Computed values

pristine Cu(111), reaction C3H7O* + H2 → iPrOH + H* at a full inhibitor layer of isopropanol (bound by iPrOH → C3H7O* + ½ H2; 3.4 per nm²), in-plane cell area 1.48 nm² by optB88-vdW//r2SCAN+rVV10 (remark: r2SCAN+rVV10 missed its lab check on layers' densities and losses) -> transition-state energy relative to the adsorbed state 0.63 eV, apparent activation energy relative to the separated reactants 0.54 eV, ΔEr for forming the adsorbed products from the non-interacting reactants -0.23 eV, overall reaction energy, separated reactants to separated products 0.39 eV, desorption energy of the gaseous by-product 0.62 eV
pristine W(110), HfCl4 adsorbed on a full inhibitor layer of phenol (bound by phenol → C6H5O* + ½ H2; 2.7 per nm²), less one molecule per cell,, in-plane cell area 1.48 nm² by transition-state theory on r2SCAN+rVV10 (remark: not checked against measurements; with estimated vibrations) -> Arrhenius activation energy Ea,des for desorption of the intact molecule, T = 250 °C 2.67 eV, log10 of the prefactor of molecular desorption in s⁻¹ at 250 °C 18.3, common logarithm of k_des in s⁻¹ for the molecularly adsorbed species leaving intact at 150 °C -13.4, common logarithm of k_des in s⁻¹ for the molecularly adsorbed species leaving intact at 250 °C -7.4, common logarithm of k_des in s⁻¹ for the molecularly adsorbed species leaving intact at 350 °C -3.3